Simulation summary

Yb2OS2 (P21/c) by DFT (r2SCAN) => mean Bader effective charge QB of Yb 1.96 e, mean Bader effective charge QB of O -1.39 e, mean Bader effective charge QB of S -1.26 e